Relaxed structures from a DFT study of these cases:
- a regular As-As bond with added 2 F near the interface of Al2O3 on As-terminated In0.5Ga0.5As(001)
- a regular As-As bond near the interface of Al2O3 on As-terminated In0.5Ga0.5As(001)

They can include metastable forms and reference structures, such as a clean host or a free molecule. Learned potentials proposed many of the starting structures, and made any amorphous part.

A periodic cell (Al58As56F2Ga24H4In24O81, charge -1, net moment 1 μB), relaxed in HSE06:
249
Lattice="11.849 0 0 0 11.7451 0 -0.5169 -0.4714 31.2563" pbc="T T T"
As 4.294 4.634 0.126
As 8.018 7.307 0.232
As 8.244 1.887 0.286
H 5.404 5.658 0.308
As 1.043 0.745 0.425
As 10.751 4.733 0.418
As 0.781 6.372 0.501
As 3.571 9.291 0.572
As 11.073 10.825 0.612
In 5.947 8.597 1.424
In 6.008 2.728 1.524
Ga 8.915 0.043 1.737
In 11.752 2.772 1.799
Ga 9.024 5.742 1.843
In 0.096 8.566 1.786
Ga 2.849 11.301 1.761
Ga 2.795 5.621 1.863
As 4.282 1.269 2.971
As 7.531 10.096 3.003
As 7.474 4.256 3.139
As 4.332 7.151 3.132
As 1.582 4.085 3.318
As 10.226 7.292 3.323
As 10.228 1.346 3.365
As 1.544 10.016 3.408
In 5.903 11.566 4.492
In 5.847 5.666 4.644
Ga 3.01 2.661 4.673
Ga 8.788 2.816 4.699
In -0.029 5.692 4.672
Ga 3.011 8.563 4.713
Ga 8.788 8.705 4.683
In -0.063 11.542 4.783
As 7.416 1.282 6.093
As 4.307 4.17 6.148
As 10.18 4.271 6.149
As 7.422 7.188 6.109
As 4.348 10.13 6.096
As 1.595 1.267 6.163
As 1.569 7.14 6.152
As 10.15 10.099 6.201
In 5.871 2.721 7.641
In -0.05 2.766 7.575
Ga 2.899 5.646 7.585
Ga 8.796 5.745 7.594
In -0.062 8.603 7.617
In 5.869 8.649 7.62
Ga 2.945 11.539 7.612
Ga 8.785 11.594 7.6
As 10.175 1.308 9.032
As 4.244 7.144 9.032
As 4.265 1.27 9.115
As 1.514 4.233 9.07
As 7.434 4.263 9.068
As 10.153 7.177 9.096
As 1.533 10.096 9.068
As 7.441 10.136 9.091
Ga 2.873 2.766 10.535
Ga 8.818 2.786 10.497
In -0.13 5.66 10.542
Ga 2.872 8.58 10.517
In -0.087 11.583 10.514
In 5.794 5.696 10.552
Ga 8.793 8.676 10.565
In 5.865 11.571 10.607
As 1.454 1.358 11.984
As 7.454 1.386 12.008
As 4.214 4.215 12.046
As 10.156 4.176 12.034
As 1.452 7.138 11.98
As 7.379 7.192 11.992
As 4.266 10.022 11.973
As 10.173 10.155 12.022
Ga 2.868 -0.184 13.284
Ga 8.721 5.67 13.395
Ga 8.841 -0.04 13.475
Ga 2.743 5.639 13.474
In -0.112 8.623 13.472
In -0.108 2.761 13.602
In 5.87 2.812 13.552
In 5.821 8.608 13.578
As 4.198 1.23 14.776
As 10.029 7.133 14.833
As 1.48 10.225 14.778
As 4.067 7.106 14.909
As 7.466 10.25 14.864
As 10.17 1.331 15.148
As 1.43 4.235 15.131
As 7.371 4.394 15.052
Ga 2.901 8.854 16.245
In 5.681 -0.224 16.345
Ga 8.828 8.759 16.291
Ga 2.825 2.496 16.407
Ga 8.742 2.921 16.508
In 11.555 5.786 16.464
In 5.558 5.712 16.556
In -0.036 11.494 16.567
As 0.779 7.984 17.465
As 6.62 7.967 17.501
As 4.581 3.546 17.735
H 8.444 0.305 17.802
As 2.161 0.521 17.753
As 7.325 1.336 17.772
As 4.711 9.588 17.826
As 10.676 9.469 17.883
As 9.982 4.547 18.21
H 1.102 7.693 18.917
Al 3.003 3.988 19.419
O 1.413 4.74 19.719
O -0.046 2.059 19.798
Al -0.163 3.839 19.849
O 6.848 5.893 19.81
O 9.668 -0.258 19.916
Al 6.924 7.847 19.911
Al 1.478 1.103 19.997
Al 8.591 5.639 19.992
Al 7.397 1.757 20.206
O 6.949 9.628 20.218
O 4.521 0.33 20.367
O 9.024 2.426 20.393
O 8.761 7.43 20.388
Al 10.373 1.195 20.459
O 2.721 2.482 20.481
O 3.797 5.213 20.531
Al 8.344 10.682 20.616
O 6.018 2.759 20.749
Al 5.647 10.834 20.707
Al 4.411 1.941 20.812
Al 5.45 5.754 20.862
O 7.13 0.175 21.001
Al 2.121 5.907 21.024
O 5.459 7.522 21.101
O 0.907 -0.034 21.204
O 2.639 7.588 21.425
O 11.171 3.958 21.558
O 8.697 4.875 21.604
O 0.384 6.472 21.57
Al 9.793 8.156 21.663
O 11.447 8.902 21.851
Al 9.369 3.194 22.049
O 9.027 9.753 21.971
Al 4.17 8.326 22.051
O 4.741 10.046 22.082
O 10.401 1.383 22.205
Al 0.491 10.469 22.305
O 6.186 5.108 22.371
Al 1.064 7.939 22.365
O 4.305 2.694 22.503
Al 6.147 3.304 22.494
O 1.976 4.864 22.494
Al 0.155 5.084 22.628
O 7.769 2.489 22.683
Al 2.695 3.348 22.898
Al 7.845 5.813 22.887
O 9.177 7.116 23
O 1.811 9.528 23.004
Al 11.357 2.14 23.405
O 1.218 2.556 23.368
Al 9.53 10.425 23.489
Al 4.721 11.013 23.65
O 11.212 10.838 23.733
O 5.822 0.777 23.755
O 10.083 3.304 23.762
O 4.05 7.78 23.763
Al 7.456 1.363 24.003
O 8.364 -0.165 24.07
O 1.208 7.415 24.067
O 3.48 0.583 24.156
O 6.016 3.212 24.313
O -0.396 5.342 24.3
O 6.963 7.056 24.272
O 8.193 4.92 24.409
Al 4.593 1.997 24.482
Al 2.499 8.661 24.547
O 5.996 10.039 24.496
O 3.181 3.376 24.667
Al 8.68 7.501 24.687
O 8.904 9.254 24.715
Al 5.295 7.205 24.883
O 3.646 10.034 24.887
O -0.107 1.476 25.002
Al 9.903 4.606 25.018
Al 7.568 10.345 25.124
Al 1.444 2.458 25.249
Al 6.598 4.648 25.175
Al -0.246 -0.203 25.331
O 5.026 5.493 25.348
Al 0.756 6.249 25.333
Al 2.916 -0.217 25.688
O 7.82 1.64 25.776
Al 3.491 4.681 25.854
O 9.617 6.661 25.888
O 1.226 10.827 25.908
O 2.405 6.001 25.963
Al 5.149 9.854 26.123
O 0.835 3.753 26.205
O 2.367 1.372 26.314
O 4.861 2.089 26.305
O 2.142 8.524 26.304
O 10.195 0.068 26.4
O 9.812 3.505 26.432
O 5.249 8.096 26.403
Al 9.457 1.732 26.546
O 6.967 10.141 26.721
Al 6.513 2.361 26.771
O 6.868 4.085 26.783
O 0.217 6.838 26.909
O 4.311 11.256 26.873
O 11.043 9.296 27.118
Al 10.395 7.596 27.292
Al 0.988 9.576 27.267
O 3.122 3.866 27.436
Al 2.077 7.095 27.496
Al 3.43 2.07 27.581
Al 1.135 3.714 27.922
Al 10.464 10.817 27.885
O 8.708 8.303 28.018
Al 5.266 7.723 28.213
O 9.321 1.911 28.313
Al 9.716 3.688 28.257
O 3.779 6.673 28.31
O 6.812 2.025 28.438
O 6.6 6.492 28.428
Al 7.598 9.809 28.351
O 0.266 11.16 28.387
Al 6.772 4.747 28.487
O 8.555 4.947 28.645
O 1.608 8.551 28.647
O 4.418 9.319 28.604
O 1.715 2.125 28.666
O 11.372 4.093 28.679
O 1.632 5.408 28.699
O 8.924 11.003 28.697
Al 4.664 11.297 28.656
O 5.104 4.151 28.762
Al 3.519 5.003 28.896
O 10.386 6.752 28.908
O 4.389 1.427 28.963
Al 8.455 6.779 28.98
O 6.454 11.228 28.982
Al 7.837 0.716 29.156
O 2.828 11.161 29.22
Al 1.382 0.471 29.276
Al -0.09 5.722 29.337
F 6.598 8.706 29.265
Al 2.908 9.382 29.522
Al 5.578 2.624 29.618
F 6.869 3.818 30.2
H 10.277 10.037 30.424

A periodic cell (Al58As56F2Ga24H4In24O81, charge -2), relaxed in HSE06:
249
Lattice="11.849 0 0 0 11.7451 0 -0.5169 -0.4714 31.2563" pbc="T T T"
As 4.044 4.643 0.017
As 7.715 6.762 0.066
H 5.379 5.34 0.242
As 8.788 1.817 0.345
As 1.194 0.754 0.446
As 10.832 4.756 0.478
As 0.83 6.407 0.539
As 3.727 9.282 0.571
As 11.29 10.784 0.648
In 6.167 8.506 1.274
Ga 9.241 -0.017 1.835
In 6.681 2.338 1.843
In -0.03 2.758 1.807
Ga 2.859 5.662 1.847
Ga 9.076 5.826 1.809
Ga 3.042 11.298 1.757
In 0.224 8.559 1.851
As 4.486 1.257 3.007
As 7.666 10.073 2.972
As 4.446 7.173 3.1
As 1.687 4.08 3.314
As 7.68 4.294 3.273
As 10.324 7.285 3.348
As 1.699 10.036 3.428
As 10.414 1.352 3.504
In 6.034 11.489 4.522
In 5.913 5.673 4.64
Ga 3.151 2.673 4.659
In 0.071 5.667 4.669
Ga 3.137 8.538 4.713
Ga 8.889 8.709 4.682
Ga 8.945 2.825 4.813
In 0.104 11.516 4.864
As 7.527 1.252 6.128
As 7.521 7.179 6.119
As 4.457 10.097 6.138
As 1.753 1.277 6.199
As 4.41 4.173 6.177
As 10.326 4.283 6.237
As 1.665 7.13 6.158
As 10.255 10.085 6.232
In 0.084 2.745 7.61
In 5.971 2.703 7.647
Ga 2.988 5.644 7.595
Ga 8.887 5.752 7.617
In 0.035 8.582 7.628
In 5.978 8.621 7.645
Ga 3.069 11.531 7.637
Ga 8.893 11.58 7.627
As 10.272 1.306 9.059
As 1.616 4.235 9.107
As 7.518 4.258 9.085
As 4.328 7.137 9.057
As 10.239 7.182 9.129
As 1.623 10.091 9.082
As 7.533 10.128 9.118
As 4.365 1.273 9.151
Ga 8.899 2.784 10.507
Ga 2.95 8.575 10.528
In -0.004 11.569 10.527
Ga 2.959 2.763 10.561
In -0.056 5.649 10.554
In 5.869 5.68 10.564
Ga 8.874 8.674 10.589
In 5.952 11.56 10.624
As 1.521 1.358 12.002
As 7.525 1.388 12.026
As 1.517 7.137 11.993
As 7.443 7.19 12.007
As 4.334 10.024 11.99
As 10.244 10.16 12.047
As 4.282 4.219 12.077
As 10.22 4.179 12.056
Ga 2.925 -0.188 13.294
Ga 8.774 5.67 13.408
Ga 8.902 -0.036 13.488
Ga 2.793 5.639 13.489
In -0.052 8.613 13.48
In -0.053 2.756 13.613
In 5.927 2.804 13.564
In 5.877 8.6 13.586
As 4.24 1.233 14.788
As 10.077 7.138 14.846
As 1.525 10.227 14.786
As 4.108 7.113 14.922
As 7.517 10.25 14.87
As 1.469 4.237 15.149
As 7.41 4.401 15.063
As 10.21 1.344 15.165
In 5.725 -0.226 16.338
Ga 8.873 8.764 16.299
Ga 2.932 8.856 16.255
Ga 2.851 2.49 16.414
Ga 8.771 2.935 16.517
In -0.262 5.786 16.482
In 5.585 5.708 16.561
In -0.008 11.492 16.562
As 0.811 7.988 17.48
As 6.648 7.971 17.492
H 8.465 0.322 17.821
As 2.169 0.523 17.764
As 7.343 1.348 17.764
As 4.585 3.556 17.754
As 4.745 9.597 17.828
As 10.71 9.476 17.896
As 9.963 4.58 18.217
H 1.139 7.709 18.932
Al 2.963 3.998 19.4
O 1.371 4.748 19.699
O -0.094 2.078 19.784
O 6.815 5.896 19.802
O 9.643 -0.256 19.941
Al -0.207 3.855 19.855
Al 6.891 7.857 19.899
Al 1.429 1.121 19.982
Al 8.557 5.652 20
Al 7.361 1.768 20.192
O 6.924 9.634 20.209
O 4.477 0.346 20.347
O 8.984 2.441 20.394
O 2.674 2.493 20.446
O 8.715 7.444 20.398
Al 10.339 1.209 20.469
O 3.748 5.233 20.506
Al 8.304 10.696 20.623
O 5.979 2.763 20.733
Al 5.606 10.843 20.66
Al 4.362 1.957 20.791
Al 5.405 5.761 20.836
O 7.083 0.187 20.971
Al 2.07 5.926 20.989
O 5.405 7.533 21.053
O 0.821 -0.001 21.188
O 2.569 7.624 21.34
O 0.329 6.485 21.531
O 11.134 3.967 21.569
O 8.645 4.889 21.612
Al 9.73 8.182 21.676
O 11.379 8.928 21.809
Al 4.103 8.349 21.972
O 8.956 9.777 22.002
O 4.707 10.054 22.04
Al 9.307 3.204 22.06
O 10.346 1.416 22.212
Al 1.002 7.972 22.294
Al 0.406 10.496 22.288
O 6.126 5.114 22.352
O 4.247 2.726 22.473
Al 6.1 3.305 22.468
O 1.942 4.908 22.478
Al 0.117 5.115 22.619
O 7.722 2.489 22.69
Al 2.659 3.398 22.906
Al 7.777 5.837 22.886
O 1.744 9.555 22.945
O 9.142 7.126 23.007
Al 11.3 2.2 23.395
O 1.162 2.623 23.355
Al 9.446 10.462 23.519
Al 4.685 11.023 23.606
O 5.77 0.788 23.705
O 3.966 7.773 23.662
O 11.138 10.846 23.73
O 10.011 3.343 23.776
O 1.133 7.448 23.995
O 3.436 0.584 24.109
Al 7.37 1.409 24.055
O 8.309 -0.121 24.153
O 6.903 7.105 24.183
O 5.969 3.188 24.278
O 11.403 5.355 24.289
O 8.094 4.937 24.413
Al 4.548 1.989 24.466
Al 2.43 8.673 24.493
O 5.967 10.088 24.494
O 3.143 3.388 24.668
Al 8.613 7.521 24.68
O 8.845 9.272 24.738
Al 5.218 7.189 24.751
O 3.59 10.027 24.802
O -0.152 1.49 24.958
Al 9.823 4.665 25.034
Al 1.38 2.47 25.219
Al 6.51 4.607 25.154
Al 7.518 10.358 25.196
Al -0.3 -0.179 25.323
O 4.961 5.496 25.272
Al 0.673 6.325 25.28
Al 2.857 -0.239 25.624
O 7.703 1.66 25.86
Al 3.426 4.714 25.854
O 2.299 5.995 25.902
O 9.541 6.635 25.864
O 1.169 10.824 25.875
Al 5.088 9.831 26.069
O 2.305 1.355 26.229
O 0.816 3.718 26.243
O 4.832 2.06 26.276
O 5.071 8.073 26.253
O 2.063 8.515 26.25
O 10.169 0.119 26.421
O 9.71 3.543 26.441
Al 9.369 1.756 26.567
O 6.707 4.108 26.793
O 6.881 10.026 26.766
O 4.228 11.19 26.82
Al 6.423 2.362 26.932
O 0.123 6.877 26.854
O 10.995 9.305 27.137
Al 10.305 7.595 27.315
Al 0.948 9.581 27.26
Al 3.308 2.111 27.46
O 3.233 3.918 27.456
Al 1.947 7.063 27.459
Al 10.436 10.835 27.901
Al 0.98 3.703 27.961
Al 5.062 7.659 28.003
O 8.681 8.294 28.02
O 3.646 6.625 28.203
O 9.181 1.955 28.314
Al 9.569 3.727 28.276
O 6.492 6.686 28.282
Al 6.653 4.951 28.381
Al 7.573 9.831 28.438
O 0.26 11.16 28.38
Al 4.625 -0.425 28.581
O 1.64 2.122 28.596
O 1.492 5.387 28.649
O 1.629 8.55 28.615
O 4.533 9.25 28.604
O 4.233 1.401 28.747
O 6.706 2.175 28.662
O 11.234 4.07 28.704
O 8.385 4.96 28.705
O 8.892 11.047 28.683
O 6.401 -0.406 28.908
O 10.33 6.724 28.927
O 5.194 4.242 29.041
Al 3.427 5.029 28.988
Al 7.8 0.776 29.24
Al 8.403 6.882 29.154
O 2.842 11.095 29.18
Al 1.407 0.45 29.266
Al -0.188 5.675 29.433
Al 2.962 9.326 29.513
Al 5.219 2.552 29.636
F 7.051 8.964 29.805
H 10.327 10.108 30.481
F 5.265 1.655 31.074

A periodic cell (Al58As56F2Ga24H4In24O81, charge -2), relaxed in HSE06:
249
Lattice="11.849 0 0 0 11.7451 0 -0.5169 -0.4714 31.2563" pbc="T T T"
As 4.289 4.637 0.133
As 8.43 7.734 0.245
As 8.233 1.856 0.3
H 5.41 5.65 0.293
As 1.045 0.733 0.423
As 10.777 4.762 0.424
As 0.804 6.4 0.524
As 3.671 9.299 0.557
As 11.049 10.821 0.618
In 6.117 8.579 1.249
In 6.021 2.745 1.547
Ga 9.032 5.899 1.737
Ga 2.869 11.282 1.744
Ga 8.895 0.009 1.758
In 11.763 2.782 1.787
In -0.019 8.553 1.796
Ga 2.818 5.652 1.889
As 4.29 1.266 2.977
As 7.514 10.085 3.031
As 7.515 4.327 3.082
As 4.384 7.207 3.08
As 1.596 4.09 3.322
As 10.233 1.355 3.351
As 10.245 7.246 3.406
As 1.539 9.992 3.369
In 5.918 11.569 4.5
In 5.855 5.689 4.6
Ga 3.025 2.666 4.666
Ga 8.799 2.856 4.657
In 0.006 5.677 4.715
Ga 3.033 8.569 4.675
Ga 8.804 8.717 4.688
In -0.041 11.546 4.748
As 7.433 1.314 6.08
As 4.328 4.189 6.134
As 7.427 7.19 6.109
As 4.346 10.137 6.096
As 1.603 1.269 6.158
As 10.188 4.263 6.166
As 1.607 7.153 6.158
As 10.172 10.12 6.198
In 5.883 2.737 7.626
In -0.042 2.756 7.572
Ga 2.925 5.654 7.58
Ga 8.801 5.752 7.587
In -0.047 8.612 7.6
In 5.874 8.654 7.607
Ga 2.95 11.542 7.605
Ga 8.799 11.616 7.581
As 10.183 1.311 9.044
As 4.26 7.151 9.041
As 4.274 1.283 9.106
As 1.526 4.237 9.061
As 7.442 4.269 9.073
As 10.165 7.188 9.089
As 1.54 10.1 9.072
As 7.451 10.148 9.076
Ga 2.88 2.772 10.527
Ga 8.825 2.793 10.496
In -0.12 5.665 10.526
Ga 2.881 8.585 10.514
In -0.08 11.583 10.515
In 5.805 5.701 10.554
Ga 8.801 8.686 10.55
In 5.873 11.578 10.589
As 1.461 1.364 11.984
As 7.457 1.389 12.007
As 4.218 4.22 12.047
As 10.165 4.186 12.033
As 1.457 7.14 11.978
As 7.39 7.201 11.992
As 4.275 10.032 11.969
As 10.176 10.158 12.024
Ga 2.874 -0.179 13.281
Ga 8.728 5.677 13.394
Ga 8.843 -0.036 13.472
In 5.872 2.814 13.547
Ga 2.746 5.643 13.472
In -0.109 8.622 13.466
In -0.104 2.768 13.598
In 5.826 8.616 13.57
As 4.202 1.232 14.778
As 10.033 7.137 14.838
As 1.483 10.225 14.772
As 4.07 7.114 14.904
As 7.468 10.255 14.866
As 10.17 1.339 15.146
As 1.431 4.239 15.134
As 7.375 4.397 15.051
Ga 2.904 8.859 16.243
In 5.685 -0.219 16.348
Ga 8.829 8.763 16.291
Ga 2.826 2.498 16.405
Ga 8.74 2.925 16.511
In 5.559 5.717 16.548
In 11.556 5.789 16.47
In -0.037 -0.249 16.555
As 0.78 7.99 17.469
As 6.621 7.97 17.502
As 2.154 0.522 17.748
As 4.582 3.554 17.73
H 8.447 0.311 17.812
As 7.326 1.341 17.782
As 4.713 9.59 17.827
As 10.676 9.477 17.881
As 9.978 4.553 18.216
H 1.102 7.705 18.922
Al 2.998 3.985 19.413
O 1.408 4.737 19.715
O -0.054 2.062 19.801
O 6.843 5.893 19.808
O 9.666 -0.255 19.935
Al -0.17 3.841 19.853
Al 6.92 7.847 19.913
Al 1.468 1.102 19.991
Al 8.584 5.639 20.003
Al 7.393 1.758 20.22
O 6.946 9.628 20.223
O 4.517 0.326 20.368
O 9.02 2.429 20.403
O 8.756 7.43 20.392
Al 10.369 1.2 20.476
O 2.717 2.473 20.454
O 3.79 5.214 20.522
Al 8.34 10.681 20.626
Al 5.644 10.833 20.716
Al 4.399 1.936 20.816
O 6.006 2.754 20.752
Al 5.443 5.752 20.858
O 7.125 0.174 21.007
Al 2.116 5.906 21.019
O 5.453 7.521 21.095
O 0.894 -0.034 21.199
O 2.635 7.589 21.414
O 11.161 3.967 21.559
O 8.678 4.877 21.614
O 0.382 6.473 21.562
Al 9.788 8.152 21.671
O 11.442 8.902 21.847
Al 4.165 8.323 22.049
O 9.021 9.748 21.979
Al 9.358 3.201 22.063
O 4.736 10.043 22.085
O 10.397 1.396 22.219
Al 0.482 10.471 22.307
O 6.167 5.103 22.367
Al 1.062 7.941 22.357
O 4.285 2.697 22.498
Al 6.131 3.3 22.497
O 1.974 4.866 22.49
Al 0.151 5.09 22.629
O 7.757 2.483 22.685
Al 2.69 3.359 22.924
Al 7.821 5.818 22.901
O 9.182 7.107 23.003
O 1.806 9.529 22.997
Al 11.344 2.158 23.426
O 1.207 2.57 23.38
Al 9.521 10.422 23.499
O 11.203 10.835 23.734
Al 4.711 11.004 23.66
O 5.809 0.771 23.752
O 10.069 3.323 23.772
O 4.045 7.771 23.755
Al 7.44 1.361 24.012
O 8.348 -0.171 24.07
O 1.208 7.412 24.052
O 3.469 0.576 24.159
O 6.961 7.074 24.234
O 6.003 3.196 24.311
O -0.395 5.342 24.297
O 8.164 4.917 24.418
Al 4.583 1.985 24.498
Al 2.493 8.654 24.549
O 5.984 10.035 24.503
O 3.182 3.374 24.678
Al 8.677 7.496 24.688
O 8.898 9.248 24.721
Al 5.297 7.195 24.869
O 3.635 10.025 24.888
O -0.113 1.471 25.006
Al 9.889 4.635 25.041
Al 7.556 10.338 25.129
Al 6.589 4.611 25.201
Al -0.256 -0.208 25.338
Al 1.435 2.454 25.263
O 5.032 5.483 25.345
Al 0.756 6.25 25.325
Al 2.907 -0.225 25.694
O 7.804 1.628 25.784
Al 3.493 4.679 25.87
O 9.612 6.624 25.871
O 1.217 10.819 25.907
O 2.401 5.993 25.953
Al 5.138 9.838 26.141
O 0.825 3.746 26.212
O 2.362 1.366 26.316
O 4.853 2.082 26.313
O 2.13 8.514 26.301
O 10.18 0.062 26.398
O 9.799 3.503 26.435
O 5.247 8.077 26.386
Al 9.443 1.73 26.557
O 6.96 10.127 26.724
Al 6.502 2.334 26.802
O 6.86 4.055 26.805
O 0.207 6.84 26.885
O 4.312 11.262 26.863
O 11.027 9.282 27.115
Al 10.379 7.57 27.305
Al 0.972 9.562 27.268
O 3.114 3.86 27.441
Al 2.054 7.079 27.501
Al 3.415 2.063 27.597
Al 1.122 3.709 27.929
Al 10.45 10.803 27.884
O 8.701 8.272 28.008
Al 5.256 7.697 28.198
O 9.314 1.903 28.318
Al 9.705 3.682 28.27
O 3.761 6.657 28.299
Al 7.596 9.775 28.349
O 6.573 6.469 28.411
O 0.252 11.151 28.381
O 6.8 1.99 28.461
Al 6.766 4.74 28.513
O 4.392 9.308 28.548
O 1.594 8.539 28.646
O 1.71 2.115 28.664
O 11.365 4.068 28.688
O 8.546 4.934 28.656
O 1.614 5.399 28.701
O 8.909 10.983 28.694
Al 4.652 11.284 28.652
O 5.094 4.127 28.77
Al 3.512 4.992 28.909
O 10.4 6.728 28.905
O 4.379 1.412 28.97
O 6.438 11.197 28.988
Al 8.437 6.774 29.055
Al 7.814 0.679 29.182
F 6.554 8.684 29.218
O 2.813 11.148 29.198
Al 1.368 0.459 29.281
Al -0.107 5.689 29.383
Al 2.904 9.368 29.509
Al 5.569 2.608 29.641
F 6.861 3.799 30.209
H 10.261 10.016 30.434
